DFT results

* zinc-blende indium(III) antimonide (F-43m), interstitial Ni: HSE06 (remark: this charge state isn't settled) dNN(Ni–Sb) at q = +1 2.66 Å